First-principles data

crystal & space group & case & functional & remark & result \\
\hline
Nb6AlSnC2 & Fm-3m & - & MACE-MPA-0 (machine-learned potential) & - & polycrystalline longitudinal sound velocity 5.783 km/s; transverse wave speed cT in a polycrystalline solid 2.758 km/s; ΘD (elastic) 369.6 K \\
Nb3InN & Cmcm & - & SCAN+rVV10 & - & average DOS within approximately ±0.2 eV of the Fermi level 0.661 states/eV per atom \\
WN & P63mc & -0.8% biaxial strain in the (0001) plane & SCAN & - & average DOS within approximately ±0.4 eV of the Fermi level 0.375 states/eV per atom \\
CmPt2 & Fd-3m & - & WC & - & average DOS within approximately ±0.2 eV of the Fermi level 0.501 states/eV per atom; electron spin polarization in an energy window around EF -5.57 %; maximum local spin moment 6.647 Bohr magnetons \\
Na2GeSSe2 & Cmc2_1 & fixed Ag2GeSSe2 cell & HSE06 & - & theoretical energy gap 2.95 eV \\
C4H3OsO4P & Cc & fixed C4H3FeO4P cell & r2SCAN+D3(BJ) & doubtful: two programs disagree under rVV10 & hole effective mass mh* harmonically averaged over directions 4.416 mₑ \\
V2CrTi & P4/mmm & - & r²SCAN & - & elastic stiffness constant C13 140.2 GPa; elastic stiffness constant C33 261.9 GPa; elastic stiffness constant C44 17.67 GPa; ν_VRH 0.412; polycrystalline longitudinal sound velocity 6.043 km/s; transverse wave speed cT in a polycrystalline solid 2.334 km/s \\
C4H10Cl2N10Zn & C2/c & (001) biaxial strain, ε = +3.6% & rVV10 & - & elastic strain energy 2.107 meV atom⁻¹; ⟨σ∥⟩ (tension positive) 0.757 GPa \\
SiGe4 & R-3m & - & HSE06 & - & a 3.979 Å; cell length c 48.72 Å; volumetric mass density 4.751 g/cm3; mean distance to the closest neighbouring atom 2.429 Å; distance from silicon to the closest atom in its first coordination shell 2.408 Å; longest Si–X distance (X = first-shell neighbor) 2.411 Å \\
VFe2Pt2 & C2/m & - & PBEsol & doubtful & magnetic moment 0.90 μB/atom \\
MnPtGe & P6_3/mmc & - & LDA & - & average volume per atom 13.9 Å³/atom \\
Ta5V2 & R-3m & - & PET-OMat-S (machine-learned potential) & - & bulk modulus B 180 GPa \\